bare Ru(0001), ordered monolayer of the carboxylic acid C9H18O2 (R-COOH → RCOO* + ½ H2, R = octyl), 3.97 molecules per nm², 1 per cell by BEEF-vdW on rev-vdW-DF2 geometries (remark: not checked against measurements) → reaction energy per molecule (from the uncoated surface and the gas, negative if favourable) -1.46 eV, work function of the uncoated surface 5.23 eV
bare Cu(100) substrate, ordered monolayer of the carboxylic acid C5H10O2 (R-COOH → RCOO* + ½ H2, R = butyl), 3.94 molecules per nm², 1 per cell by optB88-vdW on rev-vdW-DF2 geometries (remark: not checked against measurements) → reaction energy per molecule (from the uncoated surface and the gas, negative if favourable) -1.42 eV
pristine α-Al2O3(0001), ordered monolayer of the phosphonic acid C18H39O3P (R-PO(OH)2 → RPO3H* + H*, R = octadecyl, H* on a surface anion), 5.11 molecules per nm², 1 per cell by BEEF-vdW on rev-vdW-DF2 geometries (remark: not checked against measurements; protons moved, so the layer isn't quite the equation's product; includes a rearrangement of the surface) → reaction energy per molecule (from the uncoated surface and the gas, negative if favourable) -3.71 eV
bare anatase TiO2(101), ordered monolayer of the thiol C12H23F3S (R-SH → RS* + H*, R = 12,12,12-trifluorododecyl, H* on a surface anion), 3.88 molecules per nm², 3 per cell by optB88-vdW on rev-vdW-DF2 geometries (remark: not checked against measurements; protons moved, so the layer isn't quite the equation's product) → reaction energy per molecule (from the uncoated surface and the gas, negative if favourable) -2.20 eV
bare m-HfO2(001) surface, ordered monolayer of the carboxylic acid C12H24O2 (R-COOH → RCOO* + H*, R = undecyl, H* on a surface anion), 2.53 molecules per nm², 2 per cell by r2SCAN+rVV10 on rev-vdW-DF2 geometries (remark: not checked against measurements; includes a rearrangement of the surface) → reaction energy per molecule (from the uncoated surface and the gas, negative if favourable) -3.69 eV
bare Co(0001) substrate, ordered monolayer of the thiol C11H24S (R-SH → RS* + ½ H2, R = undecyl), 5.44 molecules per nm², 2 per cell by BEEF-vdW on rev-vdW-DF2 geometries (remark: not checked against measurements) → reaction energy per molecule (from the uncoated surface and the gas, negative if favourable) -1.86 eV, work function of the uncoated surface 5.14 eV
bare W(110) substrate, ordered monolayer of the carboxylic acid C9H18O2 (R-COOH → RCOO* + ½ H2, R = octyl), 4.04 molecules per nm², 2 per cell by optB88-vdW on rev-vdW-DF2 geometries (remark: not checked against measurements; a carboxylate has bent over, and binds through its carbon too) → reaction energy per molecule (from the uncoated surface and the gas, negative if favourable) -3.02 eV
(0001)-oriented alpha-quartz SiO2 substrate with 9.7 geminal surface hydroxyls per nm², ordered monolayer of the silanetriol C11H24O3Si (O-H* + R-Si(OH)3 → O-Si(OH)2R* + H2O, R = undec-10-enyl), 4.87 molecules per nm², 1 per cell by BEEF-vdW on rev-vdW-DF2 geometries (remark: not checked against measurements; the silanes aren't cross-linked; includes a rearrangement of the surface) → reaction energy per molecule (from the uncoated surface and the gas, negative if favourable) -0.66 eV
bare Mo(110) substrate, ordered monolayer of the carboxylic acid C3H6O2 (R-COOH → RCOO* + ½ H2, R = ethyl), 4.09 molecules per nm², 2 per cell by optB88-vdW on rev-vdW-DF2 geometries (remark: not checked against measurements; a carboxylate has bent over, and binds through its carbon too) → reaction energy per molecule (from the uncoated surface and the gas, negative if favourable) -2.47 eV
clean Cu2O(111) surface, ordered monolayer of the amine C4H11N (R-NH2 → RNH2*, R = butyl), 3.23 molecules per nm², 1 per cell by rev-vdW-DF2 (remark: not checked against measurements; a non-stoichiometric surface may be more stable; includes a rearrangement of the surface) → reaction energy per molecule (from the uncoated surface and the gas, negative if favourable) -1.93 eV, reaction energy per area (from the uncoated surface and the gas, negative if favourable) -6.2 eV/nm²
clean TiN(100) surface, ordered monolayer of the phosphonic acid C11H25O3P (R-PO(OH)2 → RPO3H* + ½ H2, R = undecyl), 4.48 molecules per nm², 2 per cell by optB88-vdW on rev-vdW-DF2 geometries (remark: not checked against measurements) → reaction energy per molecule (from the uncoated surface and the gas, negative if favourable) -4.51 eV
4H-SiC(0001), with one OH on each top Si atom, ordered monolayer of the aminosilane C22H49NSi (O-H* + R-SiMe2(NMe2) → O-SiMe2R* + HNMe2, R = octadecyl), 2.44 molecules per nm², 1 per cell by r2SCAN+rVV10 on rev-vdW-DF2 geometries (remark: not checked against measurements; on the hexagonally stacked one of this polytype's two terraces) → reaction energy per molecule (from the uncoated surface and the gas, negative if favourable) -1.49 eV
bare Au(111), ordered monolayer of the thiol C6HF5S (R-SH → RS* + ½ H2, R = pentafluorophenyl), 2.75 molecules per nm², 1 per cell by r2SCAN+rVV10 on rev-vdW-DF2 geometries (remark: not checked against measurements; without the metal adatoms that real thiolates bind; without the herringbone reconstruction) → reaction energy per molecule (from the uncoated surface and the gas, negative if favourable) -0.96 eV
bare GaN(10-10), ordered monolayer of the thiol C12H26S (R-SH → RS* + H*, R = dodecyl, H* on a surface anion), 2.43 molecules per nm², 2 per cell by optB88-vdW on rev-vdW-DF2 geometries (remark: not checked against measurements) → reaction energy per molecule (from the uncoated surface and the gas, negative if favourable) -4.02 eV
bare Ag(111) substrate, ordered monolayer of the carboxylic acid C9H18O2 (R-COOH → RCOO* + ½ H2, R = octyl), 5.56 molecules per nm², 2 per cell by rev-vdW-DF2 (remark: not checked against measurements) → reaction energy per molecule (from the uncoated surface and the gas, negative if favourable) -0.88 eV, reaction energy per area (from the uncoated surface and the gas, negative if favourable) -4.9 eV/nm², work function of the uncoated surface 4.77 eV
bare m-WO3(001) surface, ordered monolayer of the thiol C18H38S (R-SH → RS* + H*, R = octadecyl, H* on a surface anion), 3.69 molecules per nm², 2 per cell by rev-vdW-DF2 (remark: not checked against measurements; protons moved, so the layer isn't quite the equation's product) → reaction energy per molecule (from the uncoated surface and the gas, negative if favourable) -2.39 eV, reaction energy per area (from the uncoated surface and the gas, negative if favourable) -8.8 eV/nm²
bare m-ZrO2(-111) surface, ordered monolayer of the carboxylic acid C7H6O2 (R-COOH → RCOO* + H*, R = phenyl, H* on a surface anion), 4.51 molecules per nm², 2 per cell by optB88-vdW on rev-vdW-DF2 geometries (remark: not checked against measurements) → reaction energy per molecule (from the uncoated surface and the gas, negative if favourable) -2.48 eV
Si(100)-(2×1), with one H on each dimer atom, ordered monolayer of the alkyne C12H5F17 (Si-H* + R-C≡CH → Si-CH=CHR*, R = 1H,1H,2H,2H-perfluorodecyl), 2.26 molecules per nm², 2 per cell by rev-vdW-DF2 (remark: not checked against measurements) → reaction energy per molecule (from the uncoated surface and the gas, negative if favourable) -2.71 eV, reaction energy per area (from the uncoated surface and the gas, negative if favourable) -6.1 eV/nm²